Computed values

DFT-PBEsol gives Sn3S2Se (P-3m1) (at the lattice parameters of Cd3S2Se) a calculated VBM–CBM gap of 0.00 eV. revTPSS predicts that In2GaAlS6 (R3) has a calculated VBM–CBM gap of 1.23 eV.